Ni(EtCp)2 adsorbed on bare Cu(111), coverage 0.67 per nm², intact
functional: rev-vdW-DF2
remark: at best metastable, as a reacted form is lower in r2SCAN+rVV10
shortest bond length between an C atom of the adsorbate and an Cu atom of the surface: 2.46 Å